Computed values

CuCrO4 in Cmcm | r2SCAN+U | shear modulus G 40 GPa | Young's modulus 104 GPa
SrCaPb in Pnma, #62 | AMSET without the carriers' screening of phonons (r2SCAN's bands fitted to HSE06's, with spin-orbit coupling) | hole mobility at 900 K (AMSET) 9 cm² V⁻¹ s⁻¹ | peak thermoelectric power factor (PF) for holes calculated with AMSET at 900 K 5.0 μW/(cm K²) | thermoelectric power from AMSET for 10¹⁹ holes/cm³ at 900 K 28 μV K⁻¹ | peak p-type ZT at 900 K with an assumed lattice thermal conductivity 0.35 | hole drift mobility along the second-best axis at T = 900 K from AMSET 5 cm² V⁻¹ s⁻¹ | inverse hole lifetime due to polar phonons in the impurity-free crystal at 900 K 210.8 per ps
monoclinic LaPt2Ge2 in P21/c, #14 | r²SCAN | theoretical E_g 0.00 eV; vs experiment: band gap 0 eV (a metal, no gap)
SnTe in Pnma, #62, temperature: 600, bands: hse06, carriers: electrons, doping: 19 | phonons at Γ and the response to a field (r2SCAN+rVV10) | ε_static as supplied to AMSET 38.1 | effective POP energy 17 meV